When Zr3FeRh2 (P4/mmm) is calculated with r2SCAN, the real part of the dielectric function at 633 nm is -0.41 and the imaginary dielectric function ε_2(633 nm) is 18.
We ran r²SCAN+rVV10 on SnScRbTe₃ (P2₁/m) and found that its principal component of the electric field gradient at the rubidium site is -2.82 ×10²¹ V/m², its Rb-site field-gradient asymmetry parameter is 0.28, its unsigned quadrupole coupling constant (QCC) of Rb is 9.11 MHz, its highest pure quadrupole resonance frequency of rubidium is 4.62 MHz, its principal component of the electric field gradient at the scandium site is -0.67 ×10²¹ V/m² and its Sc-site field-gradient asymmetry parameter is 0.62.